{"compound": "(110) face of silicon with every top atom singly terminated by hydrogen and a subsequent HF loading of 0.8 nm⁻²", "system": "recoil ejection of H from the surface, 1.25 nm² slab at 0 K, H launched along the outward normal from 1.14 Å below the top atom, 1 bond to substrate Si", "method": "r2SCAN meta-GGA", "remark": "Bader's method divides the host's own bonds unreliably", "average Bader charge on the bonded Si neighbours prior to recoil [e]": 1.35}